DFT results

1. β-ZrF₄(100) with one ZrF₄ adunit, ligand transfer F* + Hacac → acac* + HF, which hands acac to the added Zr atom (originally bonded to 6 F), 1.54 nm² cell: r²SCAN+rVV10 (remark: a surface atom is also pulled from its site) product-state length of the new O-Zr bond 2.07 angstrom